DFT results

According to GGA-PBEsol, rhombohedral silver antimony telluride has a density of states within about 0.2 eV of the Fermi level of 0.283 states/eV per atom, a mean Fermi velocity of 7.006 10⁵ m/s, a shear modulus (Hill average) of 21.05 GPa, a Young's modulus (Hill average) of 56.69 GPa, an energy relative to the Amm2 structure of -72.36 meV/atom and a Poisson's ratio (Hill average) of 0.346.
According to LDA, rhombohedral MnBO₃ [R3̄c] has a density of states within about 0.2 eV of the Fermi level of 0.320 states/eV per atom, a spin polarisation near the Fermi level of 59.77 % and a largest spin moment on one atom of 3.534 μB.
At the OFR2 level, tetragonal niobium monoxide [P4/nmm] shows a density of states within about 0.2 eV of the Fermi level of 0.716 states/eV per atom and a mean Fermi velocity of 3.377 10⁵ m/s.
At the r2SCAN+SOC level, Nb6AgPd3 [Amm2] shows a density of states within about 0.2 eV of the Fermi level of 0.724 states/eV per atom.
According to r²SCAN, tetrataenite (FeNi) (-2.4% uniaxial deformation along [001]) has a density of states within about 0.2 eV of the Fermi level of 0.597 states/eV per atom, a mean Fermi velocity of 4.996 10⁵ m/s, a spin polarisation near the Fermi level of -51.94 % and a largest spin moment on one atom of 2.855 μB. When unstrained Fe0.5Ni0.5 (alloy, Fm-3m) is measured, the ordered moment is 2.54 μB (single crystal, for Fe, 300 K, disordered, neutron scattering).
According to r²SCAN, triclinic Zn₂Pb₂AsP₂Sb [P1] has a density of states within about 0.2 eV of the Fermi level of 0.034 states/eV per atom.
At the PBEsol+SOC level, orthorhombic WRuCoAl [Pmmm] shows a density of states within about 0.2 eV of the Fermi level of 0.564 states/eV per atom, a largest spin moment on one atom of 1.201 μB and a largest orbital moment on one atom, in size of 0.068 μB.
At the HSEsol+SOC level, rhombohedral Ta₂ZnC [R3̄m] shows a density of states within about 0.2 eV of the Fermi level of 0.129 states/eV per atom.